B3 titanium carbide, (110) surface, thickness t = 6.7 Å | PBEsol | ionization potential: 3.81 eV
BiSb3Se2Te4, sheet | LDA | ionization potential: 5.08 eV